formula & case & functional & remark & interatomic potential at 0.5 Å [eV] & interatomic potential at 0.6 Å [eV] & interatomic potential at 0.7 Å [eV] & interatomic potential at 0.8 Å [eV] & interatomic potential at 0.9 Å [eV] & interatomic potential at 1 Å [eV] \\
\hline
an isolated pair of neutral P and Ni atoms & lowest electronic state found, relative to the separate atoms & scalar-relativistic ωB97M-V & not checked against measurements & 812.8 & 469.8 & 270.8 & 152.6 & 88.21 & 52.42 \\